Calculated properties

At the r2SCAN meta-GGA level, Sn₃Ti₂HfB₂O₉N₂ in P3 shows an energy of formation of -2.3 eV per atom. At the r2SCAN meta-GGA level, benitoite-type TiBaGe₃O₉ shows an energy of formation of -2.4 eV per atom. At the r2SCAN meta-GGA level, GaMg₆O₈ in Fm3̄m shows an energy of formation of -2.7 eV per atom. At the r2SCAN meta-GGA level, Re₁₀VTiN₆ in P3m1 shows an energy of formation of -0.4 eV per atom. At the r²SCAN+rVV10 level, hafnon (hafnium orthosilicate) shows an energy of formation of -3.5 eV per atom. In the lab, HfSiO4 (I41/amd) shows a formation enthalpy of -2050.6 kJ/mol (hafnon (zircon structure), 298 K, drop solution calorimetry). At the r2SCAN meta-GGA level, nickel monoboride in P4₂/nmc shows an energy of formation of -0.2 eV per atom. Measurements on NiB (orthorhombic, Cmcm) find a formation enthalpy of -46.4 kJ/mol (298 K). At the r2SCAN meta-GGA level, TaSi2N4 in P63/mmc shows an energy of formation of -1.2 eV per atom. According to r²SCAN+rVV10, Y₂CsTe₃ in P6̄m2 has an energy of formation of -1.6 eV per atom. At the r²SCAN+D4 level, zirconium difluoride in P6₃/mmc shows an energy of formation of -3.2 eV per atom. At the r²SCAN+U level, V₆CoBa₇O₂₁Cl₄ in Cmcm shows an energy of formation of -2.8 eV per atom. At the r2SCAN meta-GGA level, InCd₂CuS₄ in I4̄2m shows an energy of formation of -0.7 eV per atom. According to r2SCAN meta-GGA, V₂Cu₅CaO₁₂ in Pn3̄ has an energy of formation of -1.6 eV per atom. According to r²SCAN+rVV10, AlCdSiP₃ in P2₁ has an energy of formation of -0.4 eV per atom. At the DFT (PBEsol) level, Cd₂Ti in P3̄m1 shows an energy of formation of 0.1 eV per atom. According to r²SCAN+D4, TiTe₅ in Cmcm has an energy of formation of -0.4 eV per atom. At the HSE06 hybrid DFT level, InHgMgCuS₄ in I4̄ shows an energy of formation of -0.8 eV per atom. According to r2SCAN meta-GGA, Ga₃CuP₂S₂ in P4̄m2 has an energy of formation of -0.6 eV per atom. According to r²SCAN+rVV10, RbAlTiO4 in Pna21 has an energy of formation of -3.1 eV per atom. According to r2SCAN meta-GGA, MgCu₅Ba₆Li₅Ge₄Si₂S₂₄ in P2 has an energy of formation of -1.3 eV per atom. At the r2SCAN meta-GGA level, FeNi12OsZn2 in P4/mmm shows an energy of formation of -0.1 eV per atom. At the DFT (PBEsol) level, HfTl₂O₃ in Cmcm shows an energy of formation of -1.9 eV per atom. According to r2SCAN meta-GGA, Hf4AsTe7 in P3m1 has an energy of formation of -0.9 eV per atom. According to r²SCAN+rVV10, fcc calcium in Fm3̄m has an energy of formation of 0.0 eV per atom. At the r2SCAN meta-GGA level, Zr₂₁Sc₁₅B₄C₃₆ in P4mm shows an energy of formation of -0.8 eV per atom.